DFT results

According to HSE06, orthorhombic Cu₂SiS₃(0 1 0) surface (space group Fdd2) (5.5 Å thick) has a surface energy of 0.43 J/m².
According to HSE06, the (110) surface of TiPt2Cu (space group P4/mmm) (4.6 Å film) (remark: doubtful: it includes the strain energy of another functional's geometry) has a surface energy of 1.54 J/m².
According to LDA, tetragonal Cs₂SnCl₄Br₂(1 0 0) surface (space group I4/mmm) (11.3 Å thick) (remark: doubtful: it includes the strain energy of another functional's geometry) has a surface energy of 0.16 J/m².
According to vdW-DF-cx, the (100) surface of ZrIrAs (space group Imm2) (4.1 Å film) (remark: doubtful: it includes the strain energy of another functional's geometry) has a surface energy of 1.91 J/m².
According to r2SCAN+SOC, hexagonal BaCu₂Si(101̄0) surface (space group P6₃/mmc) (7.2 Å thick) has a surface energy of 1.05 J/m².
According to HSE06, orthorhombic CdHgSeTe(0 1 0) surface (space group Pmc2₁) (7.7 Å thick) has a surface energy of 0.19 J/m².
At the SOGGA level, the (001) surface of Ca3Au4Ge2 (space group C2/m) (15.9 Å film) (remark: doubtful: it includes the strain energy of another functional's geometry) shows a surface energy of 0.77 J/m².
At the MACE-MPA-0 (machine-learned potential) level, cubic YbB₁₂(0 0 1) surface (space group Fm3̄m) (3.7 Å thick) shows a surface energy of 3.56 J/m².
At the SevenNet-l3i5 (machine-learned potential) level, orthorhombic ScPtAl(0 0 1) surface (space group Pnma) (3.8 Å thick) shows a surface energy of 1.32 J/m².
According to HSE06, hexagonal ZrRhAs(101̄0) surface (space group P6̄2m) (17.2 Å thick) (remark: doubtful: it includes the strain energy of another functional's geometry) has a surface energy of 2.09 J/m².
According to GGA-PBEsol, tetragonal Y₅PdAl₄(1 1 0) surface (space group P4/mmm) (10.0 Å thick) has a surface energy of 1.25 J/m².
According to LDA, monoclinic Sc₆S₅(1 1 0) surface (space group C2/m) (5.2 Å thick) (remark: doubtful: it includes the strain energy of another functional's geometry) has a surface energy of 1.41 J/m².